DFT results

| compound | space group | theory | result |
|---|---|---|---|
| yttrium scandium telluride Y2ScTe3 | Immm | r²SCAN+rVV10 | electrons per atom (filled shells, Y 4d) 2.3; electrons per atom (filled shells, Sc 3d) 2.0; band centre from the Fermi level (filled shells, Sc 3d) -2.68 eV; electrons per atom (filled shells, Te 5s) 1.6; band centre from the Fermi level (filled shells, Te 5s) -12.98 eV; electrons per atom (filled shells, Te 5p) 4.6 |
| Ba2PtGa3 | Pmm2 | r2SCAN | electrons per atom (filled shells, Ga 4p) 2.5; band centre from the Fermi level (filled shells, Ga 4p) -2.15 eV |
| Ba4OF6 | P4_2/nmc | r2SCAN | electrons per atom (filled shells, Ba 5p) 5.9; band centre from the valence band top (filled shells, Ba 5p) -10.64 eV; electrons per atom (filled shells, O 2p) 5.5; band centre from the valence band top (filled shells, O 2p) -0.07 eV; electrons per atom (filled shells, F 2p) 5.8; band centre from the valence band top (filled shells, F 2p) -3.32 eV |
| barium nickel silicide BaNi2Si2 | I4/mmm | r2SCAN | electrons per atom (filled shells, Ba 5p) 6.0; band centre from the Fermi level (filled shells, Ba 5p) -13.60 eV; electrons per atom (filled shells, Ni 3d) 8.9; band centre from the Fermi level (filled shells, Ni 3d) -2.45 eV; electrons per atom (filled shells, Si 3p) 3.3; band centre from the Fermi level (filled shells, Si 3p) -3.09 eV |
| hafnium rhodium arsenide Hf2Rh5As | Pbam | r2SCAN | electrons per atom (filled shells, As 4p) 3.4; band centre from the Fermi level (filled shells, As 4p) -5.34 eV |
| Sc-Mg-Rh-Ga compound Sc4MgRhGa2 | R-3m | r2SCAN | electrons per atom (filled shells, Ga 4p) 2.9; band centre from the Fermi level (filled shells, Ga 4p) -2.36 eV |
| calcium palladium fluoride CaPdF4 | I-4m2 | r2SCAN | electrons per atom (filled shells, Pd 4d) 8.4; band centre from the valence band top (filled shells, Pd 4d) -1.37 eV; electrons per atom (filled shells, F 2p) 5.7; band centre from the valence band top (filled shells, F 2p) -3.97 eV |
| Y10Ge3Sb3 | P-62m | r2SCAN | electrons per atom (filled shells, Sb 5s) 1.4; band centre from the Fermi level (filled shells, Sb 5s) -10.15 eV; electrons per atom (filled shells, Sb 5p) 3.7; band centre from the Fermi level (filled shells, Sb 5p) -3.36 eV |
| zinc | P6_3/mmc | r2SCAN | electrons per atom (filled shells, Zn 3d) 10; band centre from the Fermi level (filled shells, Zn 3d) -7.87 eV |
| Ni6Ge2Si | P-62m | r2SCAN | electrons per atom (filled shells, Si 3p) 3.1; band centre from the Fermi level (filled shells, Si 3p) -4.85 eV |
| manganese zirconium telluride MnZrTe3 | P2_1/m | r²SCAN+rVV10 | electrons per atom (filled shells, Mn 3d) 5.4; band centre from the valence band top (filled shells, Mn 3d) -3.52 eV; electrons per atom (filled shells, Zr 4d) 2.9; band centre from the valence band top (filled shells, Zr 4d) -2.56 eV; electrons per atom (filled shells, Te 5s) 1.8; band centre from the valence band top (filled shells, Te 5s) -11.37 eV |
| SnSb | Cmcm | r²SCAN+rVV10 | electrons per atom (filled shells, Sn 5s) 1.5; band centre from the Fermi level (filled shells, Sn 5s) -7.01 eV; electrons per atom (filled shells, Sn 5p) 2.4; band centre from the Fermi level (filled shells, Sn 5p) -3.14 eV; electrons per atom (filled shells, Sb 5s) 1.7; band centre from the Fermi level (filled shells, Sb 5s) -9.20 eV |
| BiCuTeO6 | P4_2nm | r²SCAN+U | electrons per atom (filled shells, Bi 6s) 1.4; band centre from the Fermi level (filled shells, Bi 6s) -8.99 eV; electrons per atom (filled shells, Bi 6p) 1.1; band centre from the Fermi level (filled shells, Bi 6p) -5.39 eV; electrons per atom (filled shells, Cu 3d) 9.2; band centre from the Fermi level (filled shells, Cu 3d) -4.31 eV |
| C12H16Cl4N2O6Pt | P-1 | r²SCAN+rVV10 | electrons per atom (filled shells, N 2p) 2.9; band centre from the valence band top (filled shells, N 2p) -7.09 eV; electrons per atom (filled shells, H 1s) 0.5; band centre from the valence band top (filled shells, H 1s) -7.30 eV; electrons per atom (filled shells, Pt 5d) 8.6; band centre from the valence band top (filled shells, Pt 5d) -1.50 eV |
| AgInGa4Te8 | C2 | r²SCAN+rVV10 | electrons per atom (filled shells, Ag 4d) 9.9; band centre from the valence band top (filled shells, Ag 4d) -3.74 eV; electrons per atom (filled shells, In 5s) 1.1; band centre from the valence band top (filled shells, In 5s) -6.35 eV; electrons per atom (filled shells, In 5p) 1.7; electrons per atom (filled shells, Ga 4s) 1.2 |
| Cs2GeBr2Cl4 | I4/mmm | r²SCAN+rVV10 | electrons per atom (filled shells, Cs 5p) 6.0; band centre from the valence band top (filled shells, Cs 5p) -6.16 eV; electrons per atom (filled shells, Ge 4s) 1.2; band centre from the valence band top (filled shells, Ge 4s) -9.05 eV; electrons per atom (filled shells, Ge 4p) 2.0; electrons per atom (filled shells, Br 4p) 5.4 |
| barium strontium rhenium nitride BaSrReN3 | P6_3/mmc | r2SCAN | electrons per atom (filled shells, Ba 5p) 6.0; band centre from the valence band top (filled shells, Ba 5p) -12.30 eV; electrons per atom (filled shells, Re 5d) 4.7; band centre from the valence band top (filled shells, Re 5d) -2.82 eV; electrons per atom (filled shells, N 2p) 4.3; band centre from the valence band top (filled shells, N 2p) -2.00 eV |
| Sc-Co-Cu compound Sc5CoCu2 | Pbam | r2SCAN | electrons per atom (filled shells, Sc 3d) 1.9; band centre from the Fermi level (filled shells, Sc 3d) -1.53 eV; electrons per atom (filled shells, Co 3d) 8.0; band centre from the Fermi level (filled shells, Co 3d) -1.81 eV; electrons per atom (filled shells, Cu 3d) 9.7; band centre from the Fermi level (filled shells, Cu 3d) -3.31 eV |
| Ca-La-Mg-Sn compound CaLaMgSn | F-43m | r2SCAN | electrons per atom (filled shells, Sn 5p) 3.4; band centre from the Fermi level (filled shells, Sn 5p) -2.20 eV |
| Sr2Ge3O8 | P2_1/c | r2SCAN | electrons per atom (filled shells, Ge 4s) 0.5; band centre from the valence band top (filled shells, Ge 4s) -7.05 eV; electrons per atom (filled shells, Ge 4p) 1.0; band centre from the valence band top (filled shells, Ge 4p) -3.94 eV; electrons per atom (filled shells, O 2p) 5.1; band centre from the valence band top (filled shells, O 2p) -2.15 eV |
| HgCdGeO4 | Cmcm | r2SCAN | electrons per atom (filled shells, Hg 5d) 9.8; band centre from the valence band top (filled shells, Hg 5d) -5.05 eV; electrons per atom (filled shells, Cd 4d) 9.9; band centre from the valence band top (filled shells, Cd 4d) -6.11 eV; electrons per atom (filled shells, Ge 4s) 0.5; band centre from the valence band top (filled shells, Ge 4s) -7.00 eV |
| barium molybdenum oxide Ba3MoO6 | P2_1/c | r2SCAN | electrons per atom (filled shells, Ba 5p) 5.9; band centre from the valence band top (filled shells, Ba 5p) -10.72 eV; electrons per atom (filled shells, Mo 4d) 3.4; band centre from the valence band top (filled shells, Mo 4d) -3.71 eV; electrons per atom (filled shells, O 2p) 5.1; band centre from the valence band top (filled shells, O 2p) -1.65 eV |
| C6H16I4N2Pb | P2_1/c | r²SCAN+rVV10 | electrons per atom (filled shells, N 2p) 4.0; band centre from the valence band top (filled shells, N 2p) -8.92 eV; electrons per atom (filled shells, H 1s) 0.7; band centre from the valence band top (filled shells, H 1s) -7.20 eV; electrons per atom (filled shells, Pb 6s) 2.0; band centre from the valence band top (filled shells, Pb 6s) -6.92 eV |
| Ca2Ni6SiB | R-3m | r2SCAN | electrons per atom (filled shells, Ni 3d) 8.9; band centre from the Fermi level (filled shells, Ni 3d) -1.90 eV; electrons per atom (filled shells, Si 3p) 3.5; band centre from the Fermi level (filled shells, Si 3p) -3.67 eV; electrons per atom (filled shells, B 2p) 3.0; band centre from the Fermi level (filled shells, B 2p) -4.04 eV |